Simulation summary

Q: What does rev-vdW-DF2//r2SCAN+rVV10 give for the reaction O-H* + Ti(OtBu)4 → O-Ti(OtBu)3* + tBuOH (first ligand exchange) on α-cristobalite SiO2(101) surface with 4.9 single silanol groups/nm² (1.63 nm² supercell) (remark: not checked against measurements)?
A: The E_ads before reaction (negative = bound) is -1.21 eV, the E_rxn (non-interacting reactants to non-interacting products) is -0.98 eV, the E_rxn at the preferred site among those considered (non-interacting reactants to non-interacting products) is -1.07 eV, the reaction energy from isolated reactants to adsorbed products (before desorption) is -0.81 eV and the desorption energy of the gas-phase product is -0.18 eV.